Simulation summary

Formula & Case & Theory & Result \\
\hline
product complex of the gas-phase silylation Rh(EtCp)(cod) + SiH4 → Rh(SiH3)(cod) + EtCpH & singlet; EtCpH: 1-ethylcyclopentadiene, cod: 1,5-cyclooctadiene & ωB97X-D3(BJ) & distance between the Rh and C atoms whose bond is broken in the reaction 2.15 Å; Mayer bond order (MBO) of the Rh–C bond cleaved during the reaction 2.23; distance between the H and Si atoms whose bond is broken in the reaction 2.75 Å; Mayer bond order (MBO) of the H–Si bond cleaved during the reaction 0.00; d(Rh–Si) for the bond formed by the reaction 2.38 Å; Mayer bond order of the new Rh–Si bond made by the reaction 0.81 \\
the product complex of the gas-phase protolysis RhCp(CO)2 + HBr → RhBr(CO)2 + CpH & singlet & ωB97X-D3(BJ) & distance between the Rh and C atoms whose bond is broken in the reaction 2.32 Å; Mayer bond order (MBO) of the Rh–C bond cleaved during the reaction 0.74; distance between the H and Br atoms whose bond is broken in the reaction 5.12 Å; Mayer bond order (MBO) of the H–Br bond cleaved during the reaction 0.00; d(Rh–Br) for the bond formed by the reaction 2.45 Å; Mayer bond order of the new Rh–Br bond made by the reaction 0.72 \\
gas-phase ligand exchange Rh(EtCp)(CO)2 + Al(CH3)3 → Rh(CH3)(CO)2 + Al(EtCp)(CH3)2 & - & ωB97X-D3(BJ) & Rh–C bond distance (reacting bond, first reactant) 2.22 Å; MBO of the reacting Rh–C bond in reactant 1 1.67; Rh Hirshfeld charge (first reactant) 0.21 e; reacting Al-C bond distance in reactant 2 1.96 Å; BO_Mayer(Al–C) of the reacting bond in reactant 2 1.05; aluminum partial charge in reactant 2 (Hirshfeld scheme) 0.59 e \\